DFT results

Q: What does r2SCAN give for CaTm₄C₂O₃ in R3̄m, rhombohedral?
A: The calculated density is 9.18 g/cc and the signed distance to the hull of all other phases (positive above) is 19 meV/atom.

Q: What does PBE give for Ni2MoGa in I4/mmm?
A: The formation energy from the elements is -0.1 eV atom⁻¹.

Task: estimate the PBEsol result for Ba₂Ni₂O₅ in Fdd2, orthorhombic.
Answer: formation energy from the elements -1.7 eV atom⁻¹

Q: What does r2SCAN give for ordered Hf₁.₅Ti₀.₅NiSi₂ in Cm, monoclinic?
A: The formation energy from the elements is -0.9 eV atom⁻¹.

Task: estimate the r2SCAN+rVV10 result for Ba₂NbTe₄ in P2₁/m, monoclinic.
Answer: calculated density 5.42 g/cc, signed distance to the hull of all other phases (positive above) 163 meV/atom, cohesive energy 4.31 eV atom⁻¹ and Fermi-level density of states 0.19 per eV per atom

Task: estimate the r2SCAN result for CsK₂CuO₂ in I4/mmm, tetragonal.
Answer: calculated density 3.79 g/cc and signed distance to the hull of all other phases (positive above) -1 meV/atom

Q: What does HSE06 give for LiMn₂AgAs₂ in P4₂22, tetragonal?
A: The cell volume per atom is 19 Å³ per atom.

Task: estimate the PBE result for LiPdAl₂ in Fm3̄m, cubic.
Answer: magnetic moment per atom 0.0 μB per atom

Task: estimate the HSEsol result for SrCu₂As₄ in I4/mmm, tetragonal.
Answer: theoretical VBM–CBM gap 0.0 eV

Task: estimate the r2SCAN result for V₂FeH₆ in Fm3̄m, cubic.
Answer: largest site-resolved magnetic moment 2.05 μ_B, net magnetization 1.21 T, magnitude of the spin polarisation P at the Fermi energy 99 % and energy by which FM order is favored over the best competing order 79 meV per magnetic atom

Task: estimate the r2SCAN result for Na₂Eu₂ZnO₅ in P3m1, trigonal.
Answer: formation energy from the elements -2.3 eV atom⁻¹

Task: estimate the r2SCAN+rVV10 result for Th₄Sb₃ in I4̄3d, cubic.
Answer: largest site-resolved magnetic moment 0.23 μ_B, net magnetization 0.10 T, magnitude of the spin polarisation P at the Fermi energy 33 % and energy by which FM order is favored over the best competing order 10 meV per magnetic atom

Task: estimate the PBE result for Ca₂EuMg₂ in P4₂/mnm, tetragonal.
Answer: bulk elastic modulus 22 GPa

Q: What does r2SCAN+rVV10 give for Cs₂KGaF₆ in Fm3̄m, cubic?
A: The magnetic moment per atom is 0.0 μB per atom.

Task: estimate the r2SCAN+rVV10 result for AgTe2Br in P21/c.
Answer: theoretical VBM–CBM gap 1.2 eV

Q: What does r2SCAN give for KRhF7 in C2/m?
A: The formation energy from the elements is -1.8 eV atom⁻¹.

Q: What does G0W0@r2SCAN (with r2SCAN's spin-orbit coupling added) give for Hg3TeI in C2/m?
A: The theoretical E_g^dir (G0W0+SOC) is 1.14 eV and the theoretical offset of the smallest direct gap above the band gap in G0W0 with SOC is 0.00 eV.

Q: What does r2SCAN+rVV10 give for 1T-SnSe₂?
A: The E_exfol is 16.7 meV Å⁻².

Task: estimate the HSE06 result for AgAl₅S₈ in C2/m, monoclinic.
Answer: theoretical VBM–CBM gap 0.2 eV

Task: estimate the r2SCAN result for Li4RhAlGe2 in P-4m2.
Answer: formation energy from the elements -0.4 eV atom⁻¹

Task: estimate the HSE06 result for CsRbO in P2₁/c, monoclinic.
Answer: theoretical minimum vertical gap between the valence and conduction bands 2.96 eV

Task: estimate the PBE result for ReBeB in Pnma.
Answer: magnetic moment per atom 0.0 μB per atom

Task: estimate the PBE result for Y8Fe2As9 in C2/m.
Answer: largest site-resolved magnetic moment 2.41 μ_B, net magnetization 0.00 T, magnitude of the spin polarisation P at the Fermi energy 0.0 % and energy by which FM order is favored over the best competing order -97 meV per magnetic atom

Task: estimate the r2SCAN result for ordered Na₁.₅Li₀.₅Bi in P321, trigonal.
Answer: cell volume per atom 27 Å³ per atom

Task: estimate the PBEsol+DMFT at 600 K result for BaLaTi₂O₅ in P4/mmm, tetragonal.
Answer: magnetic-ion character at the poorer band edge in DMFT, set to 0 if gapless or if a wide band determines the gap 0.0 %

Task: estimate the r2SCAN+rVV10 result for BePdF₆ in P1̄, triclinic (species: F2, start: crystal) (remark: the crystal is unstable).
Answer: F₂ release energy 1.31 eV per molecule

Q: What does HSEsol give for NaAgCl₄ in P2₁/c, monoclinic?
A: The theoretical VBM–CBM gap is 2.2 eV.

Q: What does r2SCAN+rVV10 give for NaLiFe2Te4 in I-42m?
A: The formation energy from the elements is -0.4 eV atom⁻¹.

Task: estimate the HSE06 result for NaCaBi in P6̄2m, hexagonal.
Answer: theoretical minimum vertical gap between the valence and conduction bands 0.74 eV

Task: estimate the r2SCAN+rVV10 result for K3InBr4 in Fmm2.
Answer: formation energy from the elements -1.7 eV atom⁻¹

Q: What does r2SCAN+U give for Li₂FeO₃ in Fdd2, orthorhombic (gap: HSE06, wavelength: 589, thickness: 500)?
A: The theoretical Kane energy at the minimum direct band gap is 0.03 eV.

Q: What does r2SCAN+rVV10 give for ThSbAs in P4/nmm, tetragonal?
A: The calculated density is 8.98 g/cc, the signed distance to the hull of all other phases (positive above) is -24 meV/atom, the cohesive energy is 5.24 eV atom⁻¹ and the Fermi-level density of states is 0.26 per eV per atom.